YAG (YAG) in Ia-3d, Sc_Y by r2SCAN with HSE06 band edges + a polaron self-interaction correction → zero-phonon transition energy for electron capture by the q = +1 defect 5.33 eV, dFC (electron capture, initial charge state +1) 1.51 eV, mean energy of the phonons coupled to electron capture by a center of charge +1 63 meV, Huang–Rhys factor S (lower bound, electron capture, q = +1) 24.0, classical activation energy for non-radiative electron capture by a centre of charge +1 2.42 eV, PL FWHM (300 K, electron capture, initial charge +1) 0.79 eV
3C-silicon carbide in F-43m, Pt_Si, 3C polytype, charge +1, spin 1/2, about C1 symmetry, nucleus: C with 3 Si at 1.86 to 1.91 Å and 1 Pt at 2.02 Å, 2.02 Å from the atom with the most spin by PBEsol on HSE06 geometries → isotropic ¹³C hyperfine coupling constant 6.87 MHz, anisotropic ¹³C HFC A_aniso (A∥ = A_iso + 2A_aniso) 10.0 MHz, net unpaired spin inside the atomic Voronoi polyhedron 0.103 electrons
reaction of RuHCl3 with H2 to form RuH2Cl2 and HCl in the gas phase by transition-state theory with Eckart tunneling on r2SCAN-D4//ωB97X-D3(BJ) (remark: the same calculation in ωB97M-V missed its lab check on rates; a ground state's spin is unsure; needs a change of spin, so may be far slower; a path in another spin may be far faster) → log₁₀ k∞ at 100 °C (singlet PES, k∞ in cm³ molec⁻¹ s⁻¹) -20.1, log₁₀ k∞ at 200 °C (singlet PES, k∞ in cm³ molec⁻¹ s⁻¹) -18.2, log₁₀ k∞ at 300 °C (singlet PES, k∞ in cm³ molec⁻¹ s⁻¹) -16.9, log₁₀ k∞ at 400 °C (singlet PES, k∞ in cm³ molec⁻¹ s⁻¹) -16.0
rutile TiO2 in P42/mnm, Cr on Ti's site, charge 0, spin 1, about C2 symmetry, nucleus: O with 2 Ti at 1.90 to 2.01 Å and 1 Cr at 1.93 Å, 1.93 Å from the atom with the most spin, mean of 2 alike by HSE06 → isotropic part of the ¹⁷O hyperfine tensor 2.35 MHz, anisotropic ¹⁷O hyperfine coupling constant b (A∥ = a + 2b) -2.03 MHz, nuclear quadrupole coupling constant of ¹⁷O -2.77 MHz, nuclear quadrupole coupling asymmetry η 0.72, net unpaired spin inside the atomic Voronoi polyhedron 0.006 electrons, integrated s spin density inside the atomic PAW sphere -0.001 electrons
niobium trialuminide in I4/mmm, diffusion of interstitial phosphorus by r2SCAN (remark: not checked against measurements) → migration energy Em within the (001) plane excluding ZPE 0.70 eV, migration energy Em within the (001) plane including zero-point energy 0.68 eV
encounter complex in the gas-phase protolytic reaction of GaF3 with CH3SH yielding Ga(CH3S)F2 and HF, spin multiplicity 1 by ωB97X-D3(BJ) → H-F bond distance (bond that forms during the reaction) 3.05 angstrom, Mayer bond order of the H–F bond formed in the reaction 0.00
alpha-quartz germanium dioxide in P3_121, N_O-Al_Ge pair, lowest-energy configuration for each charge state by DD-r2SCAN (remark: the pair may not be bound; the supercell may bias an open shell's anisotropy; not checked against measurements) → linear strain dependence of the formation energy under in-plane biaxial tension on (001), defect charge -1, Fermi level pinned at the valence band edge -26 meV/%, strain sensitivity of the defect formation energy under [100] uniaxial tensile stress, signed minimum over orientations (q = -1, Fermi level at VBM) -24 meV/%, maximum strain derivative of the defect formation energy over orientations, uniaxial tension along [100], charge state -1, Fermi level at the VBM 2 meV/%
oxidation of the Ge-Si bond in the SiGe cluster model Ge(SiH3)(OH)F-SiH3 by aqueous peracetic acid, multistep oxidation in 1 M etchant with 3 extra explicit solvent waters by ωB97M-V/SMD//B3LYP-D4 (remark: this method missed its lab check; the change with temperature is unreliable; ωB97M-V's barriers for Ge and SiGe are far above those from measured etch rates) → Gibbs free energy barrier at 80 °C (largest rise from the reactants or any preceding minimum) 79.6 kJ mol⁻¹, per-bond log10 TST rate (rate in s⁻¹) for 1 M etchant at T = 80 °C 1.1
CHCCHC* → 2 CHC* on Ir(100) by r2SCAN+rVV10//rev-vdW-DF2 (remark: the same calculation in rev-vdW-DF2 missed its lab check) → activation energy from the adsorbed reactant 1.38 eV
Al(CH3)2Cl* → Al(CH3)Cl* + CH3* on Al-terminated Al3Ti(110) with 3.6 N(CH3)2 nm⁻² preadsorbed, in-plane cell area 1.4 nm² by RPBE//rev-vdW-DF2 (remark: the layer rearranges into a higher form than its reference, and a lower one may exist; no saddle, as the path falls straight to the products) → peak energy of the proposed reaction pathway with respect to the gaseous reactant 1.29 eV
amorphous In-Zn oxide (In:Zn = 5:1), O atom (bonded to 4 In; 3.46 Å from the defect) at interstitial H (charge +1; as a hydroxyl; nearest metals In at 2.6 Å, In at 2.8 Å, In at 2.9 Å, In at 2.9 Å and In at 3.1 Å) by HSE06 on r2SCAN geometries (remark: such values missed their lab check; a learned potential made the glass) → ¹⁷O quadrupolar coupling constant C_Q -3.62 MHz
complex of one oxygen vacancy and 2 hydrogen atoms near the interface of orthorhombic-phase Hf0.5Zr0.5O2(100) on amorphous Al2O3, 0.7 angstroms inside the Al2O3 (amorphous) from interface 1 by TASK (remark: one site in one model; one charge is only metastable; the passivant doesn't stay bonded at the defect; the same calculation in HSE06 missed its lab check) → Fermi energy, from the orthorhombic Hf0.5Zr0.5O2 VBM, at which charge states +3 and +2 are equally stable 0.17 eV
hydroxylated (-111)-oriented monoclinic ZrO2 surface with 4.5 × 10¹⁴ bridging OH/cm², band of the bend of OH bonded to Hf and two Zr (the lower in wavenumber of 2 such; one mode per cell) at the reacting site before the step O-H* + O-HfCl3* → (O)2HfCl2* + HCl (earlier: HfCl4 binds at O-H and loses Cl as HCl), in-plane cell area of 1.3 nm² by rev-vdW-DF2 (remark: such values missed their lab check in r2SCAN+rVV10) → harmonic wavenumber 638 cm-1
vanadium disilicide in P6_222, diffusion of interstitial sulfur, via kick-out of Si by S, along [001], the slowest diffusion direction by r2SCAN + harmonic transition-state theory (remark: not checked against measurements; an unconverged hop may be higher; most of the impurity would be trapped at vacancies, so a measured diffusivity would be lower; reaching this path from the most stable site may cost more) → common logarithm of the diffusion constant in m² s⁻¹ at 100 °C -18.4, common logarithm of the diffusion constant in m² s⁻¹ at 400 °C -13.0, common logarithm of the diffusion constant in m² s⁻¹ at 800 °C -10.5, diffusion Ea (local Arrhenius slope, 400 °C) 0.90 eV, base-10 logarithm of the Arrhenius prefactor for diffusion in m²/s at 400 °C -6.2
a-InGaZnO (In:Ga:Zn = 3:2:1), H atom (neighbours Ga at 1.57 Å (which has 3 O), In at 2.15 Å (5 O); nearest O at 2.62 and 2.65 Å) at an O vacancy holding one H (charge -1; as H on metal; the missing O was bonded to 1 In and 2 Ga; nearest metals Ga at 1.8 Å, In at 2.4 Å, Ga at 2.8 Å, In at 3.4 Å and Ga at 3.5 Å) by r2SCAN (remark: such values missed their lab check, which had only other elements; a learned potential made the glass; it may ionize in a larger cell; metals trap two of the electrons, and in HSE06 such forms are almost never as stable as charge +1) → NQCC C_Q for ²H 0.078 MHz, asymmetry parameter of the nuclear quadrupole interaction 0.19
Ga7AlAs8 in F-43m, K_Al, atomically ordered alloy by DD-RSH-CAM (remark: may be too deep; a charge may not be stable) → PL FWHM (300 K, electron capture, initial charge -1) 0.35 eV